First-principles data

With ωB97M-V//r²SCAN+rVV10 with a CCSD(T) cluster correction, we obtain for the reaction SiH4(g) + Cl* → H* + SiH3Cl(g) (exchange with a surface group; the two bonds swap partners) at a surface Si atom on chlorine-terminated Si(001)-2×1 surface, in-plane strain −3.0% (positive = tensile) (periodic surface cell, 2.22 nm²) (remark: not checked against measurements) a ΔE‡ (from the adsorbed state) of 1.82 eV, a relative energy of the transition state (zero = separated reactants) of 1.69 eV and a reverse reaction barrier relative to the adsorbed product state of 1.56 eV.
Calculations on the reaction C5H13O3Si* + H2 → C5H14O3Si + H* at a full inhibitor layer of trimethoxy(propyl)silane (bound by Si(nPr)(OMe)3 + H* → SiC5H13O2* + CH4O; 2.0 per nm²) on amorphous TiO2 with 4.1 OH per nm² (1.46 nm² cell) with optB88-vdW//r²SCAN+rVV10 (remark: r2SCAN+rVV10 missed its lab check on layers' densities and losses; one patch of a glass that a learned potential made) yield a barrier height measured from the adsorbed state of 1.92 eV, a ΔE_TS (vs. separated reactants) of 1.81 eV, a ΔE_rxn (separated reactants → adsorbed products) of 1.63 eV, a reaction energy from the separated reactants to the separated products of 2.90 eV and an energy required to desorb the gaseous product of 1.27 eV.